DFT results

At the r²SCAN+rVV10 level, a gain peak (mostly the Ge-H stretch of GeH bonded to three Ge) in the infrared difference spectrum (after less before, reacting groups only, field normal to the surface, 20 cm-1 line width) of the step SiH4(g) → SiH3* + H* (at two bonded surface atoms (bare Ge and bare Ge)) on otherwise H-passivated (110) surface of Ge (lateral cell size 1.4 nm²) (remark: not checked against measurements; the product may have lower forms) shows a per-cell gain in infrared absorption intensity, given as that of one equally tall line of 23 km/mol. At the r²SCAN+rVV10 level, a gain peak (mostly the antisymmetric C-H stretch of CH3 bonded to N) in the infrared difference spectrum (after less before, reacting groups only, field normal to the surface, 20 cm-1 line width) of the step O-Mo(NMe2)3* → O-MoH(NMe2)2* + MeN=CH2 (earlier: Mo(NMe2)4 binds at O-H and loses NMe2 as HNMe2) on hydroxylated α-cristobalite SiO2(101) (single silanols, 4.9 OH/nm²) (lateral cell size 1.6 nm²) (remark: not checked against measurements; the product may have lower forms) shows a per-cell gain in infrared absorption intensity, given as that of one equally tall line of 9.6 km/mol. At the r²SCAN+rVV10 level, a gain peak (mostly the C-H stretch of CH3 bonded to Si) in the infrared difference spectrum (after less before, reacting groups only, field normal to the surface, 20 cm-1 line width) of the step SiMe3Cl → SiMe3* + Cl* on bare (0001) surface of α-Al2O3 (lateral cell size 1.4 nm²) (remark: not checked against measurements; other bonds also changed, which the equation doesn't show; the product may have lower forms) shows a per-cell gain in infrared absorption intensity, given as that of one equally tall line of 21 km/mol.